| formula | symmetry | method | result | measured |
|---|---|---|---|---|
| SrMoTeO6 | #113 | r2SCAN | ρ_calc 4.87 g/cm³; E_hull (compound itself excluded from the hull) 103 meV atom⁻¹; atomization energy per atom 5.07 eV atom⁻¹ | - |
| NbICl3 | Imm2 | r²SCAN+rVV10 | ρ_calc 3.82 g/cm³; E_hull (compound itself excluded from the hull) 63 meV atom⁻¹; atomization energy per atom 3.74 eV atom⁻¹ | - |
| Zr2MnFe3 | R-3m | r2SCAN | ρ_calc 7.41 g/cm³; E_hull (compound itself excluded from the hull) 5 meV atom⁻¹; atomization energy per atom 4.95 eV atom⁻¹; density of states at the Fermi level 0.34 per eV per atom | - |
| Ba2CoFeO6 | C2/m | r²SCAN+U | ρ_calc 5.89 g/cm³ | - |
| NiPdGe2 | #31 | r2SCAN | ρ_calc 8.71 g/cm³; E_hull (compound itself excluded from the hull) 45 meV atom⁻¹; atomization energy per atom 4.42 eV atom⁻¹; density of states at the Fermi level 0.28 per eV per atom | - |
| MoCl5 | #2 | r²SCAN+U+rVV10 | ρ_calc 3.04 g/cm³; E_hull (compound itself excluded from the hull) -13 meV atom⁻¹ | MoCl5 (monoclinic, C2/m): density = 2.93 g/cm³ (298 K) |
| RbIrF7 | #146 | r2SCAN | ρ_calc 4.57 g/cm³; E_hull (compound itself excluded from the hull) 16 meV atom⁻¹; atomization energy per atom 3.45 eV atom⁻¹ | - |
| ZnMoO4 | #227 | r2SCAN | ρ_calc 4.76 g/cm³; atomization energy per atom 4.98 eV atom⁻¹ | ZnMoO4 (P-1): density = 4.34 g/cm³ |
| Mn4Ni7Ga4 | #215 | r2SCAN | ρ_calc 8.03 g/cm³; E_hull (compound itself excluded from the hull) 39 meV atom⁻¹; atomization energy per atom 4.14 eV atom⁻¹; density of states at the Fermi level 0.58 per eV per atom | - |
| Cs4CoS2I2 | #71 | r²SCAN+rVV10 | ρ_calc 4.13 g/cm³; E_hull (compound itself excluded from the hull) 53 meV atom⁻¹; atomization energy per atom 3.25 eV atom⁻¹ | - |
| RaPtO3 | #12 | vdW-DF3-opt2 | ρ_calc 9.70 g/cm³ | - |
| WC-type CrC | - | r2SCAN | ρ_calc 6.49 g/cm³; atomization energy per atom 5.47 eV atom⁻¹; density of states at the Fermi level 0.30 per eV per atom | - |
| CuRhSe2 | #160 | r2SCAN | ρ_calc 7.19 g/cm³; E_hull (compound itself excluded from the hull) 73 meV atom⁻¹; atomization energy per atom 3.95 eV atom⁻¹; density of states at the Fermi level 0.16 per eV per atom | - |
| TlCaBr3 | #62 | r²SCAN+rVV10 | ρ_calc 5.12 g/cm³; E_hull (compound itself excluded from the hull) 5 meV atom⁻¹; atomization energy per atom 3.58 eV atom⁻¹ | - |
| Pd5TlAl2 | #123 | r2SCAN | ρ_calc 10.67 g/cm³; atomization energy per atom 4.38 eV atom⁻¹; density of states at the Fermi level 0.41 per eV per atom | - |
| CeMn3Rh4O12 | #204 | r²SCAN+U | ρ_calc 7.08 g/cm³; E_hull (compound itself excluded from the hull) 16 meV atom⁻¹ | - |
| AgRuF8 | #5 | PBE | ρ_calc 3.54 g/cm³; E_hull (compound itself excluded from the hull) 73 meV atom⁻¹; atomization energy per atom 3.26 eV atom⁻¹ | - |
| Tl2TeI6 | #14 | r²SCAN+rVV10 | ρ_calc 5.97 g/cm³; E_hull (compound itself excluded from the hull) -32 meV atom⁻¹; atomization energy per atom 2.20 eV atom⁻¹ | - |
| CdVO3 | Pnma | r²SCAN+U | ρ_calc 5.22 g/cm³; E_hull (compound itself excluded from the hull) -14 meV atom⁻¹ | - |
| TlAgZn3Te5 | #1 | r²SCAN+rVV10 | ρ_calc 6.24 g/cm³; E_hull (compound itself excluded from the hull) 39 meV atom⁻¹; atomization energy per atom 2.66 eV atom⁻¹ | - |
| Ti3N4 | #12 | r2SCAN | ρ_calc 4.43 g/cm³ | - |
| CaNiSi2O6 | #15 | PBE | ρ_calc 3.69 g/cm³; E_hull (compound itself excluded from the hull) 66 meV atom⁻¹; atomization energy per atom 5.90 eV atom⁻¹ | - |
| LiCrVF6 | #150 | r²SCAN+U | ρ_calc 3.74 g/cm³ | - |
| Rb2SeF6 | #225 | r2SCAN | ρ_calc 3.75 g/cm³ | - |